First-principles data

| crystal | symmetry | functional | V/N [Å³ per atom] |
|---|---|---|---|
| Na₂Li₂ZrO₄ | C2/m | r2SCAN meta-GGA | 12.0 |
| Cd5S3Se2 | Cm | DFT (PBEsol) | 26.1 |